Simulation summary

InAl$_{3}$P$_{2}$As$_{2}$ [Pm], +0.8% biaxial strain in the (001) plane by PBE+D3(BJ) => calculated band gap E$_{g}$ 1.12 eV
Y$_{3}$Ge$_{6}$N$_{11}$ [P4bm] by DFT-PBEsol => calculated band gap E$_{g}$ 2.72 eV